wet-etch step in which aqueous F⁻ breaks the Si-Br bond of Si(SiH3)3-Br (a model cluster for silicon previously etched with a halogen), 2 further explicit waters, etchant at 1 mol/L, associative path / PBE0-D3(BJ)/SMD//B3LYP-D4 (remark: this method missed its lab check) / Gibbs free energy of the reactant complex relative to the separated reactants at 25 °C: 32.8 kJ mol⁻¹ / free energy ΔG of the reaction intermediate referenced to infinitely separated reactants (adduct, 25 °C): -37.4 kJ mol⁻¹ / G(product complex) − G(separated reactants) at 25 °C: -47.5 kJ mol⁻¹
fluorine-terminated bixbyite-type In2O3(111) with a F surface density of 3.4 nm⁻², ligand transfer F* + AlCl(CH3)2 → CH3* + AlFCl(CH3), which hands CH3 to a top In atom (originally bonded to 3 O and 3 F; already with 2 CH3 in place of as many F; already 2.7 Å from its original site), 1.78 nm² cell / HSE06-D3(BJ)//r2SCAN+rVV10 (remark: not checked against measurements; the reagent may bind far more strongly at the surface's O) / adsorption energy of the reactant in the initial state, negative when bound: -2.66 eV